Simulation summary

YHfZr3AlN2 [P3m1], at 15 GPa by optB88-vdW -> calculated band gap 0.00 eV
fluorite-type NiSi2, +2.4% uniaxial strain along [001], other dimensions held by GGA-PBE -> ⟨dNN⟩ 2.376 Å, smallest first-neighbour distance of nickel 2.376 Å, maximum first-shell Ni–neighbour separation r_max 2.376 Å